According to RPBE, diffusion of the pair of substitutional Ru and a vacancy on Al sites along the Σ5 (310)[001] symmetric tilt grain boundary in CsCl-type RhAl (remark: not checked against measurements; not relaxed in its magnetic state) has a defect segregation energy with respect to bulk RhAl (negative = bound) of -1.29 eV.
At the r2SCAN ΔSCF on r2SCAN+rVV10 geometries level, a C atom (bonded to 3 C) of intact adsorbed Pt(MeCp)Me3 on pristine (0001) facet of β-phase Si3N4 (θ = 0.67 nm⁻²) (remark: not checked against measurements; the surface is metastable, as it has a lower form; partly dissociated, with a bond stretched by over 18%; at best metastable, as a reacted form is lower) shows a core-level C 1s binding-energy shift (relative to C bonded to 3 C and Pt in gaseous Pt(MeCp)Me3) of 0.08 eV, an initial-state part of the C 1s shift (relative to C bonded to 3 C and Pt in gaseous Pt(MeCp)Me3) of 1.01 eV and a final-state (screening) part of the C 1s shift (relative to C bonded to 3 C and Pt in gaseous Pt(MeCp)Me3) of -0.93 eV.